## clean (0001) surface of ruthenium, reaction Mo(NtBu)2(NMe2)2 → Mo(NtBu)2(NMe2)* + NMe2* (Mo(NtBu)2(NMe2)2 = bis(tert-butylimido)bis(dimethylamido)molybdenum), 1.57 nm² cell
r2SCAN+rVV10 results
remark: the saddle covers only part of the step; the saddle may be that of another motion
Mo–N separation at the saddle point for the bond that breaks: 3.86 Å
lower bound on ν_imag of the transition state: 167 cm⁻¹

## NH2/NH-terminated β-Si3N4(0001) (6.0 NH2 nm⁻², 6.0 NH nm⁻²), reaction N-MoF5* + N2H4 → N-MoF4(NHNH2)* + HF (co-reactant's ligand exchange; following N-H* + MoF6 → N-MoF5* + HF; the grafted Mo is bonded to one N of the surface; one surface proton has also moved), 1.50 nm² cell
r2SCAN+rVV10 results
remark: the saddle covers only a later part of the step
d(Mo–N) at the TS (bond formed): 2.14 Å
R(N-H) in the transition-state geometry, bond broken: 1.21 Å
R(Mo-F) in the transition-state geometry, bond broken: 3.69 Å
lower bound on the magnitude of the imaginary frequency at the transition state: 71 cm⁻¹